Within r²SCAN+rVV10, wurtzite AlN alloyed with B at 4.17% of the cation sites ((0001) thin film under 0% biaxial strain, one quasirandom Al₄₆B₂N₄₈ supercell, monodomain state) (remark: not checked against measurements) is found to have a stiffness coefficient C11 of 415 GPa, a stiffness coefficient C12 of 142 GPa, a stiffness coefficient C13 of 110 GPa, a stiffness coefficient C33 of 392 GPa and a stiffness coefficient C44 of 125 GPa.
An O atom (neighbours Zn at 1.93 Å (which has 3 O), Zn at 2.00 Å (4 O), In at 2.09 Å (5 O), In at 2.13 Å (6 O); 2.77 Å from the defect) at an O vacancy holding one H (charge +1; as H on metal; the missing O was bonded to 2 In and 2 Zn; nearest metals Zn at 1.8 Å, Zn at 2.3 Å, In at 2.5 Å, In at 2.6 Å and Zn at 2.8 Å) in amorphous In-Zn oxide (In:Zn = 1:3) was studied in DFT-r2SCAN (remark: such values missed their lab check; a learned potential made the glass), where its ¹⁷O QCC (C_Q) equals 4.02 MHz and its electric field gradient asymmetry parameter equals 0.34.
rutile TiO₂ with 1 Ti replaced by La and 1 interstitial lithium in a supercell of 8 formula units (most stable of the configurations tested, unstressed, P1 space group) was studied in DD-PBE0 on r²SCAN+rVV10 geometries (remark: not checked against measurements; the rutile cell is partly reconstructed), where its calculated Eg equals 4.40 eV.
HfO₂ (polar orthorhombic, No. 29) doped with La and Nb on 3.12% and 3.12% of the cation sites respectively (zero pressure, one Hf₃₀LaNbO₆₄ SQS) was studied in r²SCAN+rVV10, where its one third of the trace of the static dielectric tensor at fixed strain equals 22.1, its low-frequency dielectric constant along [100], the long axis, at constant strain equals 19.7, its strain-clamped static dielectric constant εbb equals 24.1 and its ε33^S (static, polar axis c) equals 22.6.
A surface W atom (bonded to 10 W, and to C of the adsorbate; level with the adsorbate-free surface's top heavy atom; one of 2 alike) beside the adsorbed product of the step RuCp2 → Ru(C5H5)* + C5H5* on bare W(110) (coverage 0.88 per nm²) was studied in r²SCAN on r²SCAN+rVV10 geometries (remark: the product may have lower forms), where its ground-state Bader charge of W equals 0.14 e, its QTAIM charge of W in the presence of the core hole, including the hole's charge equals -0.45 e and its spread of the W 4f7/2 initial-state shifts across like atoms (highest minus lowest) equals 0.19 eV.
a single F-for-O substitution in an amorphous oxide with cation composition In:Ga:Zn = 1:4:1 (site: O, original bonds: O–Ga 1.81 Å, O–Ga 1.91 Å, O–In 2.12 Å) was studied in DD-PBE0 (remark: a learned potential made the glass; not checked against measurements; one site in one model), where its incorporation energy of ½F₂ into the O vacancy (initial charge 0, final charge +1, Fermi energy at the CBM, negative if exothermic) equals -4.50 eV and its incorporation energy of ½F₂ into the O vacancy (initial charge +2, final charge +1, Fermi energy at the CBM, negative if exothermic) equals -4.62 eV.
ZrO₂ in the polar orthorhombic Pca2_1 structure with Al replacing 6.25% and Ge replacing 3.12% of the cations, charge-balanced by vacancies on 1.56% of the O sites (zero pressure, one Zr₂₉Al₂GeO₆₃ SQS) was studied in r²SCAN+rVV10 (remark: the polar phase is strongly distorted), where its effective coordination number of Al equals 4.9, its average length of bonds to Al equals 1.891 angstrom, its effective coordination number of Zr equals 6.4, its average length of bonds to Zr equals 2.133 angstrom, its effective coordination number of Ge equals 5.7 and its average length of bonds to Ge equals 1.896 angstrom.
The reaction N-H* + Ru(C6H6)(chd) → N-Ru(C6H6)(chd·H)* (Ru(C6H6)(chd) = (benzene)(1,3-cyclohexadiene)ruthenium) on amorphous Si₃N₄ with 4.3×10¹⁴ cm⁻² NH₂ and 4.3×10¹⁴ cm⁻² NH (1.16 nm² supercell, gas pressure 10 Pa) was studied in transition-state theory on ωB97M-V//r²SCAN+rVV10 (remark: r2SCAN+rVV10 missed its lab check on sticking probabilities; a lower path may exist; its edge-sharing tetrahedra may be unusually reactive; one patch of a glass that a learned potential made; other bonds change too; the product can fall back, so it assumes a further step that takes 1 s; the slab has a lower form), where its log10 of the net rate per site in s⁻¹ at 150 °C, ignoring competing reactions equals -16.9, its log10 of the net rate per site in s⁻¹ at 250 °C, ignoring competing reactions equals -16.6, its log10 of the net rate per site in s⁻¹ at 350 °C, ignoring competing reactions equals -16.4 and its log10 of the net rate per site in s⁻¹ at 450 °C, ignoring competing reactions equals -16.2.
A Ga atom (neighbours O at 1.82, 1.86 and 1.91 Å; nearest metal Zn at 2.87 Å; 2.62 Å from the defect) with the most spin in its sphere at an O vacancy holding one H (charge 0; as H on metal; the missing O was bonded to 1 In, 1 Ga and 2 Zn; nearest metals Ga at 1.8 Å, Zn at 2.1 Å, In at 2.4 Å, Zn at 2.6 Å and Ga at 2.6 Å) in amorphous InGaZnO₄ quenched at 270 K/ps was studied in HSE06 on r²SCAN geometries (remark: a learned potential made the glass; this form is never the stable one in HSE06), where its Ns↑ − Ns↓ in the atom's PAW sphere equals 0.060 electrons, its p-electron spin moment of the atom within its PAW sphere equals 0.089 electrons and its d-projected spin population within the atomic PAW sphere equals 0.014 electrons.
oxygen vacancy near the SiO₂/GaN(11̄00) interface (0.7 Å from interface 2 in a-SiO₂, coordinated by 1 Ga and 1 Si) was studied in TASK (remark: one site in one model; shallow levels aren't counted), where its stable charge state at the VBM of GaN equals 2 e and its favored charge state under n-type-limit conditions, EF = EC of GaN equals 0.00 e.
Within r²SCAN with HSE06 band edges, an aluminum interstitial defect in boron nitride (space group No. 216) (remark: a lower state may be missing; the guest may have taken a host atom's site; an unsure finite-size correction; the host's gap may be too narrow) is found to have an E(+1/+3) - E_VBM of 2.08 eV and an E_CBM - E(+1/+3) of 3.71 eV.
the aqueous equilibrium [Pt(OH)2(H2O)4]²⁺ ⇌ [Pt(OH)3(H2O)3]⁺ + H⁺ was studied in ωB97M-V/SMD//B3LYP-D4 with 12 explicit outer waters plus a DLPNO-CCSD(T) correction found without them (remark: the same calculation in ωB97M-V/SMD missed its lab check; the method's mean absolute error on like measurements is 1.9 log units), where its acidity constant pK_a at 25 °C equals -2.1.
Within r²SCAN+rVV10, the reaction In-O + H2O → In-OH + H-O of one molecule with one In-O bond in In₂O₃ glass (one typical site with d(In–O) = 2.23 Å, CN(attacked In) = 6 O, CN(leaving O) = 4 In, ∠In–O–In = 101°, 103° and 114° to this bond) (remark: a learned potential made the glass; other bonds change too; includes a lasting rearrangement of the glass) is found to have a ZPE correction to the energy of the unreacted molecule next to the bond (relative to the free gas and bare glass) of 0.12 eV and a ZPE correction to ΔE_rxn (relative to the separated gas molecule and glass) of 0.12 eV.
Pd₂In₃ (space group No. 164) was studied in r²SCAN+SOC + Boltzmann transport (remark: the same calculation in r2SCAN missed its lab check), where its electrical resistivity due to phonon scattering at 373 K, current along a equals 9.94 uOhm cm, its ρph along the c axis at 373 K equals 15.3 uOhm cm and its direction-averaged phonon-limited resistivity at 373 K equals 11.3 uOhm cm.
the loss of chlorine from Al(CH₃CH(CH₂)CH₃)2Cl* to form Al(CH₃CH(CH₂)CH₃)2* and Cl* on aluminum-terminated Al₃Ta(110) was studied in RPBE//rev-vdW-DF2 (remark: a pose with a barely broken bond is lower), where its forward activation barrier from the adsorbed reactant equals 0.32 eV.
A Ga atom (neighbours O at 1.81, 1.90 and 1.96 Å; H at 1.62 Å; nearest metal In at 2.99 Å; 1.62 Å from the defect) at an O vacancy holding one H (charge +1; as H on metal; the missing O was bonded to 1 In and 2 Ga; nearest metals Ga at 1.8 Å, In at 2.0 Å, Ga at 2.7 Å, Zn at 3.2 Å and In at 3.3 Å) in amorphous In-Ga-Zn-O (In:Ga:Zn = 2:1:1) was studied in DFT-r2SCAN (remark: not checked against measurements; a learned potential made the glass; without the cell's charged background, about 0.2 eV higher per unit of positive charge; with the core hole its sign may differ), where its Ga 1s binding energy shift without final-state effects, relative to the Ga average in the defect-free film equals 0.51 eV and its change in the atom's initial-state Ga 1s binding energy on introducing the defect equals 0.29 eV.